Simulation summary

According to HSE06 on r2SCAN geometries, an O atom (bonded to 1 Ga and 2 Zn; 3.00 Å from the defect) at an O vacancy holding one H (charge +1; as H on metal; the missing O was bonded to 1 Ga and 2 Zn; nearest metals Ga at 1.7 Å, Zn at 2.0 Å, Zn at 2.1 Å, Ga at 3.0 Å and Zn at 3.4 Å) in amorphous Ga-Zn oxide (Ga:Zn = 1:2) (remark: such values missed their lab check; a learned potential made the glass) has a quadrupole coupling C_Q of ¹⁷O of 4.06 MHz.

At the r2SCAN with semicore states level, an O atom (bonded to 4 Zn at 1.96 to 2.02 Å) in amorphous Ga-Zn oxide (Ga:Zn = 1:5) (defect-free, quenched sample 7) (remark: such values missed their lab check; a learned potential made the glass) shows a quadrupole coupling C_Q of ¹⁷O of -2.46 MHz.

According to HSE06 on r2SCAN geometries, an O atom (bonded to 1 In, 1 Ga and 1 Zn; 3.84 Å from the defect) at an O vacancy holding one H (charge -1; as H on metal; the missing O was bonded to 1 In, 1 Ga and 2 Zn; nearest metals In at 1.6 Å, Ga at 1.6 Å, Zn at 2.5 Å, Ga at 2.9 Å and Zn at 2.9 Å) in a-InGaZnO (In:Ga:Zn = 1:1:2) (remark: such values missed their lab check; a learned potential made the glass; metals trap two of the electrons, and in HSE06 such forms are almost never as stable as charge +1) has a quadrupole coupling C_Q of ¹⁷O of 5.06 MHz.

According to r2SCAN with semicore states, an O atom (bonded to 3 In and 1 Ga at 1.92 to 2.31 Å) in a-InGaZnO (In:Ga:Zn = 2:1:3) (defect-free, quenched sample 7) (remark: such values missed their lab check; a learned potential made the glass) has a quadrupole coupling C_Q of ¹⁷O of 2.38 MHz.